First-principles data

crystal, symmetry, case, method, remark, result
zinc-blende silicon carbide, -, "vanadium substitutional on Si, 3C polytype, charge 0, spin 1/2, about D2d symmetry, nucleus: V with 4 C at 1.96 Å, part of the defect and with the most spin", HSE06, -, local spin population from Voronoi analysis 1.014 electrons; PAW-sphere s spin population of the atom 0.009 electrons; atomic d spin population ρd (PAW sphere) 0.990 electrons
gallium arsenide, -, "H–Mg defect pair (Hᵢ–Mg_Ga), charge -1, spin 1/2, about Cs symmetry, nucleus: Ga with 4 As at 2.46 to 2.57 Å, 4.21 Å from the atom with the most spin", PBEsol on HSE06 geometries, this charge is never the stable one; not fully relaxed, local spin population from Voronoi analysis 0.159 electrons
monoclinic hafnium oxide, -, "S–Nb defect pair (SO–NbHf), charge 0, spin 1/2, on the O site with 3 Hf at a mean 2.08 Å, about C1 symmetry, nucleus: Hf with 6 O at 2.04 to 2.34 Å and 1 S at 2.38 Å, 4.41 Å from the atom with the most spin", DD-PBE0 on HSE06 geometries, -, local spin population from Voronoi analysis 0.009 electrons
quartz (silica), #154, "Zr–F defect pair (ZrSi–FO), charge 0, spin 1/2, about C1 symmetry, nucleus: Si with 3 O at 1.61 to 1.62 Å and 1 F at 1.69 Å, 3.01 Å from the atom with the most spin", PBEsol on HSE06 geometries, this charge is never the stable one, local spin population from Voronoi analysis 0.171 electrons
gallium nitride, -, "Sn–Mn defect pair (SnGa–MnGa), charge 0, spin 5/2, about C1 symmetry, nucleus: Sn with 4 N at 2.00 to 2.05 Å, part of the defect, 3.24 Å from the atom with the most spin", r²SCAN on HSE06 geometries, -, local spin population from Voronoi analysis 0.013 electrons
monoclinic zirconia, -, "Ga–C defect pair (GaZr–CO), charge +2, spin 1/2, on the O site with 3 Zr at a mean 2.09 Å, about C1 symmetry, nucleus: C with 2 O at 1.34 Å, 1 Ga at 1.90 Å and 1 Zr at 2.68 Å, part of the defect and with the most spin", r²SCAN on HSE06 geometries, -, local spin population from Voronoi analysis 0.475 electrons
bixbyite In2O3, Ia-3, "Mg on In's site next to Ti on In's site, charge +1, spin 1/2, on the In site with 6 O at a mean 2.18 Å and the In site with 6 O at a mean 2.19 Å, about C1 symmetry, nucleus: Ti with 6 O at 1.93 to 2.06 Å, part of the defect, 1.93 Å from the atom with the most spin", r²SCAN on HSE06 geometries, "a lower, rearranged state exists", local spin population from Voronoi analysis -0.048 electrons
diamond cubic Si, Fd-3m, "S on Si's site next to Te on Si's site, charge +1, spin 1/2, about Cs symmetry, nucleus: Si with 4 Si at 2.35 to 2.37 Å, 3.75 Å from the atom with the most spin, mean of 2 alike", r²SCAN on HSE06 geometries, probably depends on the cell's size; sensitive to the k-mesh, local spin population from Voronoi analysis 0.013 electrons
HfSiO4, I41/amd, "La on Hf's site next to La on Hf's site, charge 0, spin 1, about C1 symmetry, nucleus: La with 8 O at 2.26 to 2.48 Å, part of the defect, 4.83 Å from the atom with the most spin", r²SCAN on HSE06 geometries, the defect's images may have set the spin's place, local spin population from Voronoi analysis 0.017 electrons
alpha-alumina, #167, "Si–C defect pair (SiAl–CAl), charge +1, spin 1/2, about C3 symmetry, nucleus: Si with 6 O at 1.77 to 1.87 Å, part of the defect, 3.58 Å from the atom with the most spin", HSE06, -, local spin population from Voronoi analysis 0.000 electrons
sinoite (disilicon dinitride oxide), -, "N–C defect pair (NO–CN), charge +1, spin 1/2, about C1 symmetry, nucleus: C with 1 N at 1.48 Å and 3 Si at 1.83 to 2.02 Å, part of the defect, 1.48 Å from the atom with the most spin", r²SCAN on HSE06 geometries, -, local spin population from Voronoi analysis 0.273 electrons
rutile tin dioxide, #136, "Os substitutional on Sn (OsSn), charge +1, spin 3/2, about D2h symmetry, nucleus: Sn with 6 O at 2.05 to 2.11 Å, 3.21 Å from the atom with the most spin, mean of 2 alike", r²SCAN on HSE06 geometries, -, local spin population from Voronoi analysis 0.017 electrons
ordered Hf₀.₅Zr₀.₅O₂, #7, "Sc–F defect pair (ScHf–FO), polar orthorhombic phase, Hf and Zr in alternate (001) planes, charge +1, spin 1/2, on the O site with 2 Hf and 1 Zr at a mean 2.11 Å, about C1 symmetry, nucleus: Hf with 7 O at 2.02 to 2.26 Å, 3.18 Å from the atom with the most spin", PBEsol on HSE06 geometries, "a lower, rearranged state exists", local spin population from Voronoi analysis -0.003 electrons
germanium, -, "H–vacancy defect pair (Hᵢ–Vac_Ge), at the measured lattice, charge -2, spin 1/2, about Cs symmetry, nucleus: Ge with 4 Ge at 2.45 to 2.49 Å, 4.31 Å from the atom with the most spin, mean of 2 alike", DD-PBE0 on HSE06 geometries, probably depends on the cell's size; sensitive to the k-mesh, local spin population from Voronoi analysis 0.033 electrons
zinc-blende InP, F-43m, "vacancy of In next to interstitial H, charge -1, spin 1/2, about Cs symmetry, nucleus: P with 3 In at 2.56 Å, with the most spin", r²SCAN on HSE06 geometries, -, local spin population from Voronoi analysis 0.695 electrons
cubic Y2O3, Ia-3, "Zr on Y's site, charge 0, spin 1/2, on the Y site with 6 O at a mean 2.28 Å, about C3 symmetry, nucleus: Y with 6 O at 2.24 to 2.34 Å, 3.81 Å from the atom with the most spin, mean of 3 alike", r²SCAN on HSE06 geometries, -, local spin population from Voronoi analysis 0.052 electrons